DFT results

Ga2AlAs3 [P3m1]
functional: PET-MAD-S 1.6+D3(BJ) (machine-learned potential)
θ<sub>D</sub>^el: 339.8 K

YScN<sub>2</sub> [P4/mmm, no. 123]
functional: rSCAN
θ<sub>D</sub>^el: 742.0 K

KBiO<sub>2</sub> [R-3m, no. 166]
functional: GGA-PBE
θ<sub>D</sub>^el: 303.2 K

wurtzite gallium monophosphide
functional: PBEsol+D3(BJ)
θ<sub>D</sub>^el: 426.2 K
experiment: GaP (cubic, F-43m): Debye temperature 445 K (300 K)

alpha-quartz silicon(IV) oxide [P3<sub>1</sub>21, no. 152]
functional: rigid-ion Morse (force field)
θ<sub>D</sub>^el: 550.8 K
experiment: Debye temperature 572 K (α, calorimetric, from low-temperature specific heat)

Sr<sub>2</sub>PbMnO<sub>6</sub> [P-3m1, no. 164]
functional: GGA-PBEsol
remark: not the ground state
θ<sub>D</sub>^el: 301.6 K

TiSi<sub>4</sub>C<sub>5</sub> [I-4m2, no. 119]
functional: GFN1-xTB (tight binding)
θ<sub>D</sub>^el: 791.6 K

Pb<sub>2</sub>AlTaO<sub>6</sub> [P4/mmm, no. 123]
functional: GGA-PBE
θ<sub>D</sub>^el: 466.2 K

Mg<sub>3</sub>CdZn<sub>2</sub>S<sub>6</sub> [P3m1, no. 156]
functional: GGA-PBEsol
θ<sub>D</sub>^el: 305.0 K

ordered PtGe<sub>0.5</sub>Si<sub>0.5</sub> [P4/mmm, no. 123]
functional: GGA-PBE
θ<sub>D</sub>^el: 145.4 K

ordered Ga<sub>0.5</sub>Al<sub>0.5</sub>Sb [P2/m, no. 10]
functional: PET-OMat-S (machine-learned potential)
θ<sub>D</sub>^el: 245.9 K

hcp elemental magnesium
functional: PET-OMat-S (machine-learned potential)
θ<sub>D</sub>^el: 387.9 K
experiment: Debye temperature 405 K (hcp, calorimetric, low-temperature limit (0 K))